DFT results

the reaction P2* → 2 P* on Si-terminated C54-TiSi2(111) by rev-vdW-DF2 -> TS bond distance of the cleaving P–P bond 3.36 Å, absolute value of the transition-state imaginary frequency, frozen slab 57 cm⁻¹, net Bader charge of the adsorbate at the transition state -2.11 e, ZPVE correction to the forward barrier height 0.00 eV
the reaction P2* → 2 P* on Al/Rh-terminated RhAl(110) by rev-vdW-DF2 -> TS bond distance of the cleaving P–P bond 3.96 Å, absolute value of the transition-state imaginary frequency, frozen slab 113 cm⁻¹, net Bader charge of the adsorbate at the transition state -1.60 e, ZPVE correction to the forward barrier height -0.01 eV
elementary step P2_ads → 2 P_ads at the Al-terminated Al$_3$Ti(110) surface by rev-vdW-DF2 -> TS bond distance of the cleaving P–P bond 2.91 Å, absolute value of the transition-state imaginary frequency, frozen slab 101 cm⁻¹, net Bader charge of the adsorbate at the transition state -3.17 e, ZPVE correction to the forward barrier height -0.02 eV